First-principles data

Task: estimate the hybrid DFT (HSE06) result for LiMn2CuP2 [P-4m2].
Answer: largest atomic moment 4.14 μB and magnetisation 0.00 T